[r²SCAN] BaNi4Au8 (I4/mmm), neutral Ni-on-Au antisite defect (14-fold site), 26-atom supercell: mean outward NN displacement Δr around the defect = -0.045 angstrom, maximum host-atom displacement = 0.109 angstrom
[r²SCAN] TiRh7 (Fm-3m), neutral Rh-on-Ti antisite, 32-atom cell: mean outward NN displacement Δr around the defect = 0.000 angstrom, maximum host-atom displacement = 0.006 angstrom
[r²SCAN] TiNb2Pt (P42/mmc), neutral Ti vacancy, 32-atom supercell: mean outward NN displacement Δr around the defect = -0.026 angstrom, maximum host-atom displacement = 0.243 angstrom
[r²SCAN] SrMg2Sn2 (P4/nmm), neutral Mg vacancy (4-fold site), 30-atom supercell: mean outward NN displacement Δr around the defect = -0.048 angstrom, maximum host-atom displacement = 0.233 angstrom
[r²SCAN] LaAg2Zn10 (P-1), neutral Zn vacancy (next to 2 Ag, 1 La and 11 Zn), 26-atom supercell: mean outward NN displacement Δr around the defect = 0.016 angstrom, maximum host-atom displacement = 0.153 angstrom
[PBEsol] Fe4Pt3Pd (P4/mmm), neutral Fe vacancy, 32-atom cell: mean outward NN displacement Δr around the defect = -0.013 angstrom, maximum host-atom displacement = 0.046 angstrom
[r²SCAN] ordered Hf0.75Ti0.25N (Cmmm), neutral N vacancy (next to 5 Hf and 1 Ti), 32-atom supercell: mean outward NN displacement Δr around the defect = 0.020 angstrom, maximum host-atom displacement = 0.059 angstrom
[r²SCAN] Y2CuSe (R-3m), neutral Cu-on-Y antisite defect, 28-atom supercell: mean outward NN displacement Δr around the defect = -0.390 angstrom, maximum host-atom displacement = 0.844 angstrom
[PBEsol] ordered Rb0.5K0.5Br0.5I0.5 (P4/mmm), neutral Rb vacancy, 32-atom supercell: mean outward NN displacement Δr around the defect = 0.075 angstrom, maximum host-atom displacement = 0.146 angstrom
[PBEsol] YFe6Ga6 (Immm), neutral Ga vacancy (site 3 of 3), 26-atom supercell: mean outward NN displacement Δr around the defect = -0.039 angstrom, maximum host-atom displacement = 0.154 angstrom
[r²SCAN] TiCoNi2Al4 (P4/mmm), neutral Al vacancy, 32-atom supercell: mean outward NN displacement Δr around the defect = -0.066 angstrom, maximum host-atom displacement = 0.439 angstrom
[r²SCAN] Sc6Pd5In (C2/m), neutral Pd vacancy (site 3 of 3), 24-atom supercell: mean outward NN displacement Δr around the defect = 0.003 angstrom, maximum host-atom displacement = 0.097 angstrom
[r²SCAN] TaNbIn (I4mm), neutral Ta vacancy, 27-atom supercell: mean outward NN displacement Δr around the defect = -0.019 angstrom, maximum host-atom displacement = 0.123 angstrom
[r²SCAN] HfAlC2 (P4/mmm), neutral C vacancy (next to 4 Al and 2 Hf), 32-atom cell: mean outward NN displacement Δr around the defect = 0.233 angstrom, maximum host-atom displacement = 0.280 angstrom
[r²SCAN] ordered BeSe0.5Te0.5 (P-4m2), neutral Se vacancy, 32-atom supercell: mean outward NN displacement Δr around the defect = -0.045 angstrom, maximum host-atom displacement = 0.077 angstrom
[r²SCAN] ordered Ga0.8Al0.2Sb (I-4), neutral Sb vacancy (next to 4 Ga), 30-atom supercell: mean outward NN displacement Δr around the defect = -0.281 angstrom, maximum host-atom displacement = 0.283 angstrom